DFT results

B3P2Sb (Imm2), at 4 GPa | PBEsol | lowest zone-center optical phonon frequency (negative if imaginary): 169.4 1/cm | direction-averaged lattice contribution to the thermal conductivity at 300 K: 163.2 W/m·K | isotropic average of the lattice thermal conductivity tensor at 300 K in the absence of isotopic disorder: 181.9 W/m·K
ordered Zn0.5Hg0.5O (C2/c, no. 15), -1.5% biaxial strain in the (001) plane | r²SCAN | lowest zone-center optical phonon frequency (negative if imaginary): 41.91 1/cm
La2PdNiSb2 (P-6m2, no. 187) | PBEsol | lowest zone-center optical phonon frequency (negative if imaginary): -49.31 1/cm
Ta5Cr (P-3m1, no. 164) | PBEsol | lowest zone-center optical phonon frequency (negative if imaginary): 104.8 1/cm
SrGa2P2 (R-3m) | optB88-vdW | lowest zone-center optical phonon frequency (negative if imaginary): 83.09 1/cm
La3Bi2Te (Immm, no. 71) | r²SCAN | lowest zone-center optical phonon frequency (negative if imaginary): 52.56 1/cm
diamond (carbon), +3.38% shear strain between [001] and [110] | HSE06 | lowest zone-center optical phonon frequency (negative if imaginary): 1329 1/cm
RbBe2F5 (C2, no. 5), +6.75% shear strain between [001] and [010] | PBEsol | lowest zone-center optical phonon frequency (negative if imaginary): 39.25 1/cm | mean electronic dielectric constant ε∞: 1.883 | direction-averaged n(0): 1.372 [experiment: unstrained RbBe2F5 (phase not stated): refractive index 1.332 (mean index)]
ordered Na0.5Li0.5VS2 (P-3m1, no. 164), on the lattice of NaLiTa2S4 | HSE06 | lowest zone-center optical phonon frequency (negative if imaginary): 54.48 1/cm
Rh5Ni (P4/mmm), -2% uniaxial strain along [001] | HSE06 | lowest zone-center optical phonon frequency (negative if imaginary): 104.0 1/cm
TiRh7 (Fm-3m, no. 225), +2% biaxial strain in the (001) plane | PBEsol | lowest zone-center optical phonon frequency (negative if imaginary): 110.1 1/cm
CaTiPt2Sn (I-4m2, no. 119) | HSE06 | lowest zone-center optical phonon frequency (negative if imaginary): 74.80 1/cm
nickel monosilicide (Pmmn, no. 59), +3% shear strain between [010] and [100] | BEEF-vdW | lowest zone-center optical phonon frequency (negative if imaginary): 168.7 1/cm
NaAsS2 (Pm) | PBEsol | lowest zone-center optical phonon frequency (negative if imaginary): 89.92 1/cm
Ca2PdAu (Fm-3m, no. 225), -1% biaxial strain in the (110) plane | PBEsol | lowest zone-center optical phonon frequency (negative if imaginary): 55.22 1/cm
ordered Si0.125Ge0.875 (P-4m2, no. 115), at 8 GPa | PET-MAD-S 1.6 (machine-learned potential) | lowest zone-center optical phonon frequency (negative if imaginary): 63.77 1/cm
BeCd2ZnSe4 (R3m) | PET-MAD-S 1.6 (machine-learned potential) | lowest zone-center optical phonon frequency (negative if imaginary): 27.94 1/cm
NOClF4 (I4cm, no. 108) | PET-OMAD-S+D3(BJ) (machine-learned potential) | lowest zone-center optical phonon frequency (negative if imaginary): -29.97 1/cm
silver aluminum selenide (P-4m2, no. 115), +1.5% biaxial strain in the (001) plane | r²SCAN | lowest zone-center optical phonon frequency (negative if imaginary): 48.86 1/cm | lattice thermal conductivity in the c direction at 300 K: 1.087 W/m·K
Cs2Te5 (C2/m, no. 12), on the lattice of Rb2Te5 | PBEsol | lowest zone-center optical phonon frequency (negative if imaginary): 43.07 1/cm
Zr5VAu2 (P-4m2, no. 115) | PET-OMat-S (machine-learned potential) (remark: not the ground state) | lowest zone-center optical phonon frequency (negative if imaginary): 81.45 1/cm
ordered Mg0.25Zn0.75S0.5Te0.5 (C2, no. 5), +0.8% uniaxial strain along [100] | HSE06 | lowest zone-center optical phonon frequency (negative if imaginary): 69.08 1/cm
MoCd4 (Im-3m, no. 229), on the lattice of MoIn4 | HISS (remark: doubtful) | lowest zone-center optical phonon frequency (negative if imaginary): -27.25 1/cm
1T-tin diselenide, +1.5% shear strain between [11-20] and [1-100] | rVV10 | lowest zone-center optical phonon frequency (negative if imaginary): 117.3 1/cm
LaHf2Cd3In6 (C2/m, no. 12) | r²SCAN | lowest zone-center optical phonon frequency (negative if imaginary): 61.07 1/cm
Ca2HfSnO6 (C2/m) | PBEsol | lowest zone-center optical phonon frequency (negative if imaginary): 57.21 1/cm | mean electronic dielectric constant ε∞: 4.302 | direction-averaged n(0): 2.074
Li3NbS4 (P-43m, no. 215) | PBEsol | lowest zone-center optical phonon frequency (negative if imaginary): 87.82 1/cm
ordered Mg0.25Hg0.5Zn0.25Se (R3m, no. 160), +2.4% uniaxial strain along [0001] | PBEsol | lowest zone-center optical phonon frequency (negative if imaginary): 20.65 1/cm
YRu2Ge2 (I4/mmm, no. 139), on the lattice of CaRu2Ge2 | r²SCAN | lowest zone-center optical phonon frequency (negative if imaginary): 98.55 1/cm | basal-plane ρe-ph at 300 K: 28.40 uOhm cm | c-axis resistivity due to electron-phonon scattering at 300 K: 15.03 uOhm cm | electron-phonon coupling parameter: 0.312 | 300 K electron mean free path: 7.391 nm
CdPbTeO6 (P312, no. 149) | MACE-MPA-0 (machine-learned potential) | lowest zone-center optical phonon frequency (negative if imaginary): 82.40 1/cm
SrNiCu2 (R-3m, no. 166) | PBEsol | lowest zone-center optical phonon frequency (negative if imaginary): 69.61 1/cm | basal-plane ρe-ph at 300 K: 5.790 uOhm cm | c-axis resistivity due to electron-phonon scattering at 300 K: 20.47 uOhm cm | electron-phonon coupling parameter: 0.156 | 300 K electron mean free path: 17.77 nm
AsAt3 (R-3) | LDA | lowest zone-center optical phonon frequency (negative if imaginary): 33.12 1/cm